Computed values

Crystal, Space group, System, Method, Calculated lowest direct band-gap energy E_dir [eV]
CF5NS2, "P-1, triclinic", at 3 GPa, DFT (LDA), 3.014